DFT results

Q: What does HSE06+D3 give for a two-dimensional (2D) nanosheet of Sb2S2Te (bilayer, parallel stacking, S over Sb)?
A: The ionization potential (IP) is 6.20 eV.

Q: What does TASK give for Y2InGaC2O2 (space group P3m1) (2 + 2 superlattice)?
A: The computed energy gap is 2.07 eV.